[r2SCAN] Tl12Sr4Li (Im-3m): mass density = 9.32 g/cm3, E_hull (compound itself excluded from the hull) = 29 meV per atom, cohesive energy Ec = 2.30 eV atom⁻¹, DOS at EF = 0.53 per eV per atom
[r2SCAN] Ti15BaC12O6 (P63/mcm): mass density = 4.66 g/cm3, E_hull (compound itself excluded from the hull) = 22 meV per atom, cohesive energy Ec = 6.98 eV atom⁻¹, DOS at EF = 0.10 per eV per atom
[r2SCAN+rVV10] La3SiPI2 (P21/m): mass density = 5.01 g/cm3, E_hull (compound itself excluded from the hull) = 43 meV per atom, cohesive energy Ec = 4.91 eV atom⁻¹
[r2SCAN] TaAuO4 (Cmmm): mass density = 8.73 g/cm3, E_hull (compound itself excluded from the hull) = 129 meV per atom, cohesive energy Ec = 5.52 eV atom⁻¹
[r2SCAN] Ru4CdPb3O14 (C2): mass density = 8.19 g/cm3, E_hull (compound itself excluded from the hull) = 21 meV per atom, cohesive energy Ec = 4.59 eV atom⁻¹, DOS at EF = 0.18 per eV per atom
[r2SCAN+rVV10] MoTa3S8 (P63/mmc): mass density = 6.50 g/cm3, E_hull (compound itself excluded from the hull) = 8 meV per atom, cohesive energy Ec = 5.79 eV atom⁻¹, DOS at EF = 0.18 per eV per atom
[r2SCAN] Ba3Si2O7 (P63/mmc): mass density = 4.84 g/cm3, E_hull (compound itself excluded from the hull) = 59 meV per atom, cohesive energy Ec = 6.14 eV atom⁻¹
[r2SCAN+D4] Hf2N3H2 (R-3m): mass density = 9.38 g/cm3, E_hull (compound itself excluded from the hull) = 67 meV per atom, DOS at EF = 0.13 per eV per atom